DFT results

GGA-PBEsol run on Rb2K2AgAuP2 (space group #6), +1.5% equibiaxial strain in (010), other strain components zero finished: energy relative to the unstrained cell = 2.190 meV/atom, mean in-plane stress, positive in tension = 0.811 GPa